DFT results

r²SCAN predicts that ScNH3Cl3 (space group P-1, no. 2) has an elastic shear modulus of 5 GPa and an elastic modulus (E) of 14 GPa.
r²SCAN predicts that In4BeNi15Er4 (space group R3m, no. 160) (ISPIN = 1) has a ρ of 10.04 g/cm3 and an electronic DOS g(EF) of 0.668 per eV per atom.
r²SCAN predicts that NaCaAlF6 (space group P321) has a static k value of 5.8.
r²SCANh gives Be8Cd15HgO24 (space group P1, no. 1) a calculated energy band gap of 1.77 eV.
r²SCAN gives a neutral S monovacancy (V_S) in Cd5TeS4 (space group I-4m2, no. 119) a change in net magnetic moment per vacancy of 0.00 μB.
r²SCAN gives RuMnAs2 (space group P2_1/m, no. 11) an elastic shear modulus of 65 GPa and an elastic modulus (E) of 161 GPa.
RPBE predicts that Bi2GaIn (space group I-42d, no. 122) (remark: relaxed again to a volume 9% larger than its try's) has a ΔE_H (RPBE) of 0.72 eV.
r²SCAN predicts that the Be8PtGe7As16 (112) surface (space group I-4, no. 82) has a surface formation energy of 0.96 J m⁻².
r²SCAN predicts that the (100) surface of Y2InGe2 (space group P4/mbm) has a work function Φ of 3.82 eV.
a hydrogen-like model (on r²SCAN's band mass) predicts that Cd at the Ga position (Cd_Ga) in AlGaSb2 (space group R3m, no. 160) (remark: a hydrogen-like estimate) has an acceptor charge transition level referenced to the VBM of 0.03 eV and a deepest defect energy level (above the VBM or below the CBM, whichever is closer) of 0.03 eV.
r²SCAN gives TaZrC (space group C2/m, no. 12) a volume per atom of 15.4 A^3/atom.
the study of doping limits (r²SCAN+rVV10, against HSE06's band edges) predicts that Ta2Pt3S8 (space group Pbam) has an n-type Fermi-level limit below EC of -0.88 eV, an EF − EV at the p-type doping limit of -0.38 eV and a lower of the n-type and p-type doping limits of -0.88 eV.
r²SCAN predicts that SrZn4O5 (space group P63mc) has a ΔEf of -1.75 eV per atom.
r²SCAN+rVV10 gives Bi2OSe2 (space group P4/nmm, no. 129) a bulk modulus of 65 GPa.
r²SCAN gives the Ti6ON2 (211) surface (space group P4_2/mnm, no. 136) a surface formation energy of 2.53 J m⁻².
r²SCAN+rVV10 predicts that InY3Se6 (space group Cmc2_1, no. 36) has a total magnetic moment per atom of 0.00 μB/atom.
r²SCAN predicts that SnPbTe2 (space group P4/mmm, no. 123) has a ΔEf of -0.38 eV per atom.
r²SCANh gives Sn7CaBa8O16 (space group P1, no. 1) a calculated energy band gap of 2.29 eV.
RPBE gives the Tb3GeSe2 (103) surface (space group Immm, no. 71) an adsorption energy of intact N2 (RPBE) of -0.22 eV.
r²SCAN+rVV10 predicts that the AlSbO3 (0001) surface (space group R-3, no. 148) has a surface formation energy of 0.13 J m⁻².
r²SCAN+rVV10 gives AsTeSe (space group C2/m) a total magnetic moment per atom of 0.00 μB/atom.
r²SCAN gives the Sc3S4 (31-1) surface (space group C2/m, no. 12) a work function Φ of 3.65 eV.
the study of a defect (r²SCAN, against HSE06's band edges) gives Fe on Bi's site in Aurivillius-phase SrBi2Ta2O9 (space group Cmc21) a ΔHf of the defect at EF = E_VBM + Eg/2 in its most favorable growth limit of 1.63 eV.
r²SCAN gives chalcopyrite CuBSe2 an electron density-of-states effective mass of 0.46 m_0, a valence-band DOS effective mass of 0.56 m_0, a closest approach in energy of the next band to the lowest conduction band in the vicinity of the CBM of 0.57 eV, a lightest principal electron mass of 0.37 m_0, a m*e along the heaviest axis of 0.74 m_0 and a splitting between the spin-up and spin-down conduction band minima of 0.00 eV.
r²SCAN predicts that Rb4B9S9 (space group P-1, no. 2) has a total magnetic moment per atom of 0.00 μB/atom.
an optimally tuned hybrid (PBE-based) gives chalcopyrite copper thiogallate a tuned amount of Fock exchange in the short range of 24.9 % and a Wannier function spread (tuning orbital) of 3.65 Å².
r²SCAN predicts that Cu2Li (space group Fd-3m, no. 227) has a total magnetic moment per atom of 0.00 μB/atom.
r²SCAN gives CaZn4S5 (space group P3m1) a ρ of 3.57 g/cm3, an energy above the lowest-energy combination of other phases of 131 meV atom⁻¹ and a cohesion energy of 3.42 eV per atom.
r²SCAN predicts that Mn3FeAl4 (space group P4/mmm) has a largest local moment of 3.15 μB, a saturation magnetic polarisation Js of 0.06 T, an abs(P(EF)) of 18 % and an energy change from FM to the most stable non-FM ordering of -38 meV per magnetic atom.
r²SCAN gives ZnCo2O4 (space group Fd-3m) a volume per atom of 9.3 A^3/atom.
r²SCAN gives Mn4CsS8 (space group R-3m, no. 166) a volume per atom of 26.6 A^3/atom.
r²SCAN+rVV10 predicts that the InSc2S (10-14) surface (space group R-3m, no. 166) has a surface formation energy of 1.00 J m⁻².